First-principles data

We ran rev-vdW-DF2 on Br at the S position (next to 1 Mo and 2 Nb) in Mo2 Nb1 S8 W1 (space group Pmm2, No. 25) (substitution level 1/16) and found that its density of electronic states g(E) within roughly 0.4 eV on either side of the Fermi level is 0.199 states/eV per atom.

We ran r²SCAN on the neutral N interstitial in B2 RuAl (supercell of 32 atoms) (remark: doubtful) and found that its density of electronic states g(E) within roughly 0.4 eV on either side of the Fermi level is 0.626 states/eV per atom.

When a neutral Sn monovacancy in Nb1 Se4 Sn1 (space group P-3m1, No. 164) (supercell of 24 atoms) is calculated with r²SCAN+D3(BJ), the density of electronic states g(E) within roughly 0.4 eV on either side of the Fermi level is 0.669 states/eV per atom.

We ran PBEsol on Hf1 N1 W1 (space group P31m, No. 157) and found that its density of electronic states g(E) within roughly 0.4 eV on either side of the Fermi level is 0.311 states/eV per atom.

When H at the N position (site 1 of 3) in C1 Hf3 N2 (space group P2/m, No. 10) (substitution level 1/8) is calculated with PBEsol, the density of electronic states g(E) within roughly 0.4 eV on either side of the Fermi level is 0.250 states/eV per atom.

We ran LDA on Sb substituting for S (site 5 of 7) in W3NbS7Se (space group P3m1) (14.3% Sb) and found that its density of electronic states g(E) within roughly 0.4 eV on either side of the Fermi level is 0.333 states/eV per atom.

When a neutral N vacancy (site 2 of 2) in Zr2CN (space group P4/mmm) (48-atom cell) is calculated with r²SCAN, the density of electronic states g(E) within roughly 0.4 eV on either side of the Fermi level is 0.238 states/eV per atom.

We ran LAK on L11 PtAg (space group R-3m) and found that its density of electronic states g(E) within roughly 0.4 eV on either side of the Fermi level is 0.375 states/eV per atom.